formula  symmetry  theory  result
PuAgCl$_4$  #12  r2SCAN+rVV10  layer ionisation energy 6.13 eV; layer electron affinity 5.02 eV; layer thickness between outermost nuclei 3.13 Å; layer spacing in the crystal 5.80 Å; shortest contact between layers 3.56 Å
vanadium ditelluride  #187  r2SCAN+rVV10  layer ionisation energy 5.32 eV; layer electron affinity 4.97 eV; layer net moment 1 μB per formula unit; layer thickness between outermost nuclei 3.47 Å; layer strain when freed -0.6 %; layer spacing in the crystal 6.86 Å
tin disulfide  #166  r2SCAN+rVV10  layer ionisation energy 7.11 eV; layer electron affinity 5.16 eV; layer thickness between outermost nuclei 2.93 Å; layer strain when freed -0.2 %; layer spacing in the crystal 5.99 Å; shortest contact between layers 3.69 Å
SnPbIBr$_3$  #63  r2SCAN+rVV10  layer ionisation energy 6.39 eV; layer electron affinity 4.02 eV; layer thickness between outermost nuclei 9.01 Å; layer spacing in the crystal 8.42 Å; shortest contact between layers 3.82 Å
TlMgP  #166  r2SCAN+rVV10  layer ionisation energy 4.29 eV; layer electron affinity 2.81 eV; layer thickness between outermost nuclei 7.04 Å; layer strain when freed -1.3 %; layer spacing in the crystal 9.45 Å; shortest contact between layers 3.54 Å
InBiS$_3$  #40  r2SCAN+rVV10  layer ionisation energy 6.50 eV; layer electron affinity 4.64 eV; layer thickness between outermost nuclei 6.68 Å; layer spacing in the crystal 9.63 Å; shortest contact between layers 3.54 Å
Bi4(P2S6)3  P21/c  r2SCAN+rVV10  layer ionisation energy 6.26 eV; layer electron affinity 3.90 eV; layer thickness between outermost nuclei 10.61 Å; layer spacing in the crystal 10.11 Å; shortest contact between layers 3.14 Å
VSbSe4  C2/m  r2SCAN+rVV10  layer ionisation energy 5.93 eV; layer electron affinity 5.43 eV; layer thickness between outermost nuclei 3.08 Å; layer spacing in the crystal 6.10 Å; shortest contact between layers 3.67 Å
Sn$_2$SeS$_3$  #166  r2SCAN+rVV10  layer ionisation energy 6.81 eV; layer electron affinity 5.22 eV; layer thickness between outermost nuclei 3.25 Å; layer strain when freed -0.2 %; layer spacing in the crystal 6.13 Å; shortest contact between layers 3.74 Å
HfSe3  Cmcm  r2SCAN+rVV10  layer ionisation energy 5.60 eV; layer electron affinity 4.87 eV; layer thickness between outermost nuclei 6.16 Å; layer spacing in the crystal 9.54 Å; shortest contact between layers 3.86 Å
Sn$_3$PoS$_8$  #166  r2SCAN+rVV10  layer ionisation energy 6.52 eV; layer electron affinity 5.11 eV; layer thickness between outermost nuclei 3.00 Å; layer strain when freed -0.2 %; layer spacing in the crystal 6.02 Å; shortest contact between layers 3.66 Å
tellurium disulfide  #166  r2SCAN+rVV10  layer ionisation energy 6.21 eV; layer electron affinity 5.45 eV; layer thickness between outermost nuclei 3.09 Å; layer strain when freed -0.2 %; layer spacing in the crystal 6.00 Å; shortest contact between layers 3.64 Å
magnesium hexafluoroantimonate  #5  r2SCAN+rVV10  layer ionisation energy 11.15 eV; layer electron affinity 5.56 eV; layer thickness between outermost nuclei 6.72 Å; layer spacing in the crystal 9.13 Å; shortest contact between layers 2.84 Å
SbSe$_2$  #12  r2SCAN+rVV10  layer ionisation energy 5.25 eV; layer electron affinity 3.90 eV; layer thickness between outermost nuclei 3.17 Å; layer spacing in the crystal 4.97 Å; shortest contact between layers 3.42 Å
AuNbS3  P21/m  r2SCAN+rVV10  layer ionisation energy 5.76 eV; layer electron affinity 5.39 eV; layer thickness between outermost nuclei 6.09 Å; layer spacing in the crystal 8.61 Å; shortest contact between layers 3.59 Å
CaNp2Cl8  C2/m  r2SCAN+rVV10  layer ionisation energy 5.80 eV; layer electron affinity 3.93 eV; layer thickness between outermost nuclei 4.02 Å; layer spacing in the crystal 5.85 Å; shortest contact between layers 3.56 Å
SnMgGe$_2$Cl$_8$  #2  r2SCAN+rVV10  layer ionisation energy 6.34 eV; layer electron affinity 3.06 eV; layer thickness between outermost nuclei 5.61 Å; layer spacing in the crystal 6.64 Å; shortest contact between layers 2.92 Å
SnInS$_3$  #162  r2SCAN+rVV10  layer ionisation energy 6.09 eV; layer electron affinity 4.71 eV; layer thickness between outermost nuclei 3.42 Å; layer strain when freed 0.0 %; layer spacing in the crystal 6.72 Å; shortest contact between layers 3.71 Å
C$_{10}$H$_{14}$CuIS$_2$  #12  r2SCAN+rVV10  layer ionisation energy 4.36 eV; layer electron affinity 2.23 eV; layer thickness between outermost nuclei 8.04 Å; layer spacing in the crystal 6.98 Å; shortest contact between layers 2.11 Å
Ti$_3$Pb$_2$O$_8$  #12  r2SCAN+rVV10  layer ionisation energy 5.69 eV; layer electron affinity 2.73 eV; layer thickness between outermost nuclei 4.57 Å; layer spacing in the crystal 5.75 Å; shortest contact between layers 2.75 Å
YSbI$_6$  #5  r2SCAN+rVV10  layer ionisation energy 6.48 eV; layer electron affinity 3.48 eV; layer thickness between outermost nuclei 3.50 Å; layer spacing in the crystal 6.95 Å; shortest contact between layers 4.24 Å
VPt$_2$S$_6$  #2  r2SCAN+rVV10  layer ionisation energy 6.04 eV; layer electron affinity 5.87 eV; layer net moment 1 μB per formula unit; layer thickness between outermost nuclei 2.86 Å; layer spacing in the crystal 5.66 Å; shortest contact between layers 3.51 Å
Tl2SnAs2O6  P-3m1  r2SCAN+rVV10  layer ionisation energy 5.58 eV; layer electron affinity 1.96 eV; layer thickness between outermost nuclei 5.07 Å; layer strain when freed -0.3 %; layer spacing in the crystal 6.80 Å; shortest contact between layers 3.33 Å
Pt2TeSe3  C2/m  r2SCAN+rVV10  layer ionisation energy 5.40 eV; layer electron affinity 4.37 eV; layer thickness between outermost nuclei 3.21 Å; layer strain when freed -0.3 %; layer spacing in the crystal 5.94 Å; shortest contact between layers 3.75 Å
Ca3Cu2Sn2P4  P-3m1  r2SCAN+rVV10  layer ionisation energy 3.74 eV; layer electron affinity 3.60 eV; layer thickness between outermost nuclei 14.27 Å; layer strain when freed -0.2 %; layer spacing in the crystal 17.30 Å; shortest contact between layers 3.82 Å
trigonal At₂Ce₂Pb  P3̄m1  r2SCAN+rVV10  layer ionisation energy 4.44 eV; layer electron affinity 3.83 eV; layer thickness between outermost nuclei 7.71 Å; layer strain when freed 0.0 %; layer spacing in the crystal 11.12 Å; shortest contact between layers 4.33 Å
SnCeAsN  #166  r2SCAN+rVV10  layer ionisation energy 5.10 eV; layer electron affinity 4.16 eV; layer thickness between outermost nuclei 10.04 Å; layer strain when freed 0.0 %; layer spacing in the crystal 13.01 Å; shortest contact between layers 3.71 Å